DFT results

crystal; symmetry; case; theory; remark; conduction band minimum below the vacuum level [eV]
Ca2F8Rh; #12; (0 0 1) surface plane, film 12.7 angstroms in thickness; r2SCAN+D3(BJ); -; 6.26
Cs2H6Si; #225; (1 1 0) surface plane, film 11.8 angstroms in thickness; GGA-PBEsol; -; 2.05
KO4Rb2Tc; #82; (1 0 0) surface plane, film 9.5 angstroms in thickness; SCAN+rVV10; -; 2.66
Cl5NiRb2; #107; (1 0 0) surface plane, film 17.6 angstroms in thickness; GGA-PBEsol; -; 5.80
Ti2RuNiSb2; I-42d; (110) surface, 6.3 Å film; TASK; -; 3.61
BiBrCaS2; #12; (0 1 0) surface plane, film 8.0 angstroms in thickness; r²SCAN; -; 3.49
Na2TlPS4; I-42m; (100) surface, 3.5 Å film; HSE06; -; 3.44
Cd2Hg2STe3; #8; (0 1 0) surface plane, film 4.5 angstroms in thickness; GGA-PBEsol; -; 3.72
MgPb2S5Sn2; #160; (11-20) surface plane, film 6.0 angstroms in thickness; LDA; -; 4.10
Ca2FP; #59; (0 1 0) surface plane, film 4.2 angstroms in thickness; LAK; -; 2.09
Fr3IrF6; Fm-3m; (110) surface, 13.6 Å film; BEEF-vdW; doubtful: the cells may differ in a second way, such as a distortion that only some of them made, so their differences needn't come from the stated change; 2.34
RaCoO6At; P312; (11-20) surface, 5.2 Å film; r²SCAN; -; 4.91